Simulation summary

At the PBEsol on HSE06 geometries level, an interstitial carbon atom in quartz (SiO2) (P3221) (charge -1, spin 1/2, about C1 symmetry, nucleus: C with 1 O at 1.33 Å and 2 Si at 1.81 Å, part of the defect and with the most spin) shows an A_iso(¹³C) of 22.6 MHz, a b(¹³C) (where A∥ = a + 2b) of 50.6 MHz and a spin-up minus spin-down electron count in the atom's Voronoi cell of 0.566 electrons.
According to DD-PBE0 on HSE06 geometries, a magnesium–vacancy defect pair (Mg_Si–V_Si) in 4H-SiC (4H polytype, charge +1, spin 3/2, on the quasi-cubic site of Si and the quasi-cubic site of Si, about C1 symmetry, nucleus: C with 4 Si at 1.88 to 1.90 Å, 2.94 Å from the atom with the most spin) (remark: a state with opposed spins is lower; the ground state is unsure) has an A_iso(¹³C) of 8.71 MHz, a b(¹³C) (where A∥ = a + 2b) of 2.94 MHz and a spin-up minus spin-down electron count in the atom's Voronoi cell of 0.094 electrons.
According to r2SCAN on HSE06 geometries, fluorine on a lattice site in cubic diamond (C) (charge -1, spin 1, about C3v symmetry, nucleus: C with 4 C at 1.54 to 1.55 Å, 2.51 Å from the atom with the most spin, mean of 3 alike) (remark: in a test radical the isotropic part was over 25% off the all-electron value) has an A_iso(¹³C) of 8.03 MHz and a b(¹³C) (where A∥ = a + 2b) of -0.76 MHz.
At the DD-PBE0 on HSE06 geometries level, a carbon–vacancy defect pair (C_Al–V_O) in sapphire (Al2O3) (charge 0, spin 1/2, about C1 symmetry, nucleus: C with 2 O at 1.47 Å and 1 Al at 2.23 Å, part of the defect and with the most spin) (remark: this charge is never the stable one) shows an A_iso(¹³C) of 256 MHz, a b(¹³C) (where A∥ = a + 2b) of 84.3 MHz and a spin-up minus spin-down electron count in the atom's Voronoi cell of 0.764 electrons.
At the HSE06 level, interstitial C in monoclinic HfO2 (P21/c) (charge +3, spin 1/2, about C1 symmetry, nucleus: C with 3 O at 1.35 to 1.39 Å and 3 Hf at 2.62 to 2.74 Å, part of the defect and with the most spin) (remark: this charge is never the stable one) shows an A_iso(¹³C) of 463 MHz, a b(¹³C) (where A∥ = a + 2b) of 63.3 MHz, a spin-up minus spin-down electron count in the atom's Voronoi cell of 0.601 electrons, a s contribution to the site's PAW-sphere spin magnetisation of 0.070 electrons and a l = 1 component of the spin population in the atom's PAW sphere of 0.311 electrons.
At the HSE06 level, an arsenic–carbon defect pair (As_Si–C_i) in diamond cubic Si (charge 0, spin 1/2, about Cs symmetry, nucleus: C with 2 Si at 1.85 to 1.86 Å and 1 As at 1.90 Å, part of the defect and with the most spin) (remark: sensitive to the k-mesh) shows an A_iso(¹³C) of 74.0 MHz, a b(¹³C) (where A∥ = a + 2b) of 55.0 MHz, a spin-up minus spin-down electron count in the atom's Voronoi cell of 0.628 electrons, a s contribution to the site's PAW-sphere spin magnetisation of 0.021 electrons and a l = 1 component of the spin population in the atom's PAW sphere of 0.313 electrons.